Calculations on the ordered TlBr<sub>0.8</sub>I<sub>0.2</sub> (100) surface (No. 12) (d<sub>slab</sub> = 13.5 Å) with HSEsol yield a calculated energy band gap of 3.14 eV.
Calculations on the Ge<sub>Ga</sub><sup>×</sup> defect (5-fold site) in Ba<sub>2</sub>CuGa<sub>3</sub>Ge<sub>4</sub> (No. 115) (relative to the pure elements, supercell of 30 atoms) with DFT (PBEsol) yield an energy of formation of 0.44 eV.
Calculations on an atomically thin sheet of Co<sub>2</sub>NiTe<sub>6</sub> (No. 162) (2L) with HISS+SOC yield a DOS within ~0.2 eV of E<sub>F</sub> of 0.260 states/eV per atom.
Calculations on ordered Ba<sub>2.5</sub>Sr<sub>0.5</sub>Pd<sub>2</sub>Cd<sub>2</sub> (No. 12) with r2SCAN meta-GGA yield a ρ<sub>calc</sub> of 6.124 g/cc, a mean nearest-neighbour distance of 3.055 Å, a lattice constant a of 6.485 Å, a b of 21.27 Å, a cell length c of 6.487 Å and a cell angle beta (conventional cell) of 91.68 °.
Calculations on As substituting for Si in Ir2Si (Pnma) (1 in 8) with OFR2 yield a DOS within ~0.4 eV of E<sub>F</sub> of 0.513 states/eV per atom.
Calculations on the Hf<sub>5</sub>N<sub>4</sub> (101) surface (No. 87) (d<sub>slab</sub> = 11.5 Å) with HSEsol (remark: doubtful: it includes the strain energy of another functional's geometry) yield a γ<sub>surf</sub> of 2.53 J/m².
Calculations on the CaTiN<sub>2</sub> (100) surface (No. 59) (d<sub>slab</sub> = 7.2 Å) with HISS (remark: doubtful: it includes the strain energy of another functional's geometry) yield a γ<sub>surf</sub> of 1.36 J/m².
With r2SCAN meta-GGA, we obtain for Cs<sub>2</sub>Na<sub>2</sub>Tl<sub>2</sub>BiSb (No. 6) a V/N of 40.6 Å³ per atom.
With DFT (PBEsol), we obtain for CoNi4Cu3 (P3m1) a DOS within ~0.2 eV of E<sub>F</sub> of 1.197 states/eV per atom, a spin polarization near the Fermi level of -68.60 % and a highest spin magnetic moment among all atomic sites of 1.661 μB.
With r2SCAN+rVV10, we obtain for the Sb<sub>S</sub> defect in MoSTe (No. 62) (site fraction 1/8) a substitution energy of 2.49 eV.
Calculations on a (001)-oriented surface of BeP<sub>2</sub> (beryllium diphosphide) (No. 92) (d<sub>slab</sub> = 8.5 Å) with DFT-LDA yield an ionisation energy of 5.58 eV.
With DFT (PBEsol), we obtain for the Ge<sub>Sb</sub> defect in ZrSbSe (No. 12) (site fraction 1/10) a DOS within ~0.4 eV of E<sub>F</sub> of 0.234 states/eV per atom.
With r2SCAN+D3(BJ), we obtain for Hf2ZrSe2Te4 (P3m1) a DOS within ~0.4 eV of E<sub>F</sub> of 0.164 states/eV per atom.
With PBEsol+D3, we obtain for the Al<sub>2</sub>BP<sub>2</sub>As (100) surface (No. 119) (d<sub>slab</sub> = 5.5 Å) (remark: doubtful) a WF of 5.12 eV.
With r2SCAN+SOC, we obtain for the TiNb<sub>2</sub>C (10-10) surface (No. 194) (d<sub>slab</sub> = 5.3 Å) a WF of 3.66 eV.
Calculations on an atomically thin sheet of InSeF (No. 12) (2L) with r2SCAN+D3(BJ) yield an energy of cleavage of 0.26 J/m².
With DFT (PBEsol), we obtain for the wolframite-type iron(II) molybdate (001) surface (No. 13) (d<sub>slab</sub> = 9.8 Å) a DOS within ~0.2 eV of E<sub>F</sub> of 0.395 states/eV per atom, a spin polarization near the Fermi level of -99.95 % and a highest spin magnetic moment among all atomic sites of 3.445 μB.
Calculations on the ordered CdS<sub>0.6</sub>Se<sub>0.4</sub> (100) surface (No. 44) (d<sub>slab</sub> = 8.4 Å) with HISS yield a calculated E<sub>g</sub>^dir of 2.860 eV.
Calculations on the Sc<sub>4</sub>PtNi<sub>2</sub>Au (11-20) surface (No. 166) (d<sub>slab</sub> = 4.6 Å) with HSE06 hybrid DFT yield a calculated energy band gap of 0.00 eV.
With r2SCAN meta-GGA, we obtain for the Pt<sub>Ru</sub> defect (next to 5 Ni, 3 Ru and 6 Si) in RuNiSi (No. 156) (16.7% Pt doping) a lattice constant a of 4.025 Å, a cell length c of 5.110 Å, an average distance from the dopant site to its 14 nearest neighbors of 2.680 Å and a lattice volume change on a per-atom basis of 1.328 %.
Calculations on the Ca<sub>Na</sub> defect (site 1 of 2) in Na<sub>2</sub>SrSnCl<sub>6</sub> (No. 146) (site fraction 1/8) with r2SCAN+rVV10 yield a substitution energy of -0.12 eV.
With HSE06 hybrid DFT, we obtain for the Cl<sub>Se</sub> defect in a sheet of PtTa<sub>2</sub>S<sub>4</sub>Se<sub>2</sub> (site fraction 1/10) (remark: doubtful) a WF of 5.25 eV.
With HSE06 hybrid DFT, we obtain for a (100)-oriented surface of Ag<sub>3</sub>AsS<sub>4</sub> (silver thioarsenate) (No. 121) (d<sub>slab</sub> = 5.6 Å) an ionisation energy of 6.53 eV.
Calculations on the IrBiP (001) surface (No. 14) (d<sub>slab</sub> = 11.7 Å) with PET-MAD-S 1.6 (machine-learned potential) yield a γ<sub>surf</sub> of 1.15 J/m².